DFT results

Formula & Space group & Case & Functional & Result \\
\hline
ordered In$_{0.6}$Al$_{0.4}$As$_{0.4}$Sb$_{0.6}$ & Cm, monoclinic & +1% isotropic strain within the (001) plane & PET-OMAD-S (machine-learned potential) & strain energy 1.389 meV atom⁻¹; direction-averaged in-plane stress σ$_{ip}$ (positive for tension) 0.754 GPa \\
BeCdZnSe$_{3}$ (beryllium cadmium zinc selenide) & Imm2, orthorhombic & uniaxial strain ∥ [010]: -3.6% & mBEEF & strain energy 9.263 meV atom⁻¹; σ (uniaxial, tension positive) -3.283 GPa \\
Ga6AlN2As5 & Cm & -3.6% uniaxial strain along [010] & PET-OMAD-S (machine-learned potential) & strain energy 9.251 meV atom⁻¹; σ (uniaxial, tension positive) -4.404 GPa \\
HfV$_{2}$Ta$_{6}$C$_{6}$ (hafnium vanadium tantalum carbide) & Immm, orthorhombic & -1.2% isotropic strain within the (010) plane & DFT (r2SCAN) & strain energy 5.442 meV atom⁻¹; direction-averaged in-plane stress σ$_{ip}$ (positive for tension) -5.843 GPa \\
In$_{3}$Al$_{2}$GaN$_{5}$As & Cm, monoclinic & uniaxial strain ∥ [010]: -0.5% & MACE-MPA-0 (machine-learned potential) & strain energy 0.140 meV atom⁻¹; σ (uniaxial, tension positive) -0.608 GPa \\
ordered Cd$_{0.25}$Hg$_{0.75}$S & R3m, rhombohedral & uniaxial strain ∥ [11$\bar{2}$0]: -2.4% & DFT (r2SCAN) & strain energy 2.101 meV atom⁻¹; σ (uniaxial, tension positive) -1.050 GPa \\
intermetallic Ta$_{6}$Al$_{7}$ & R$\bar{3}$m, rhombohedral & uniaxially strained by -3% along [11$\bar{2}$0], zero transverse strain & EAM (force field) & strain energy 8.807 meV atom⁻¹; σ (uniaxial, tension positive) -5.480 GPa \\
LaFeSi & P4/nmm & +3% biaxial strain in the (100) plane & SevenNet-0 (machine-learned potential) & strain energy 13.24 meV atom⁻¹; direction-averaged in-plane stress σ$_{ip}$ (positive for tension) 3.397 GPa \\
HfNi$_{2}$Si$_{2}$ (hafnium nickel silicide) & I4/mmm, tetragonal & uniaxial strain ∥ [100]: -0.75% & PET-OMat-S (machine-learned potential) & strain energy 0.323 meV atom⁻¹; σ (uniaxial, tension positive) -1.038 GPa \\
CrNbCN & P4/mmm, tetragonal & +0.8% isotropic strain within the (001) plane & SevenNet-l3i5 (machine-learned potential) & strain energy 2.655 meV atom⁻¹; direction-averaged in-plane stress σ$_{ip}$ (positive for tension) 5.133 GPa \\
intermetallic Ca$_{8}$Pd$_{6}$CuAg & Fmm2, orthorhombic & -1.5% isotropic strain within the (100) plane & CHGNet 0.3.0 (machine-learned potential) & strain energy 1.412 meV atom⁻¹; direction-averaged in-plane stress σ$_{ip}$ (positive for tension) -0.604 GPa \\
Sc9Al3O2 & P-3m1 & -2.4% uniaxial strain along [11-20] & DFT (r2SCAN) & strain energy 5.022 meV atom⁻¹; σ (uniaxial, tension positive) -3.731 GPa \\
Be$_{3}$Hg$_{3}$SeTe$_{5}$ & P3m1, trigonal & uniaxial strain ∥ [0001]: -1% & DFT (PBEsol) & strain energy 0.811 meV atom⁻¹; σ (uniaxial, tension positive) -0.953 GPa \\
Mg$_{3}$Cd$_{3}$S$_{4}$Se$_{2}$ & P3m1, trigonal & +3% isotropic strain within the (0001) plane & PET-OMat-S (machine-learned potential) & strain energy 11.85 meV atom⁻¹; direction-averaged in-plane stress σ$_{ip}$ (positive for tension) 2.383 GPa \\
intermetallic Y$_{4}$Al$_{5}$Zn & Amm2, orthorhombic & uniaxial strain ∥ [100]: +0.5% & MACE-MPA-0 (machine-learned potential) & strain energy 0.200 meV atom⁻¹; σ (uniaxial, tension positive) 0.591 GPa \\
ordered Ga$_{0.5}$Al$_{0.5}$P$_{0.5}$As$_{0.5}$ & Pmm2, orthorhombic & -1% isotropic strain within the (001) plane & DFT (PBEsol) & strain energy 1.744 meV atom⁻¹; direction-averaged in-plane stress σ$_{ip}$ (positive for tension) -1.263 GPa \\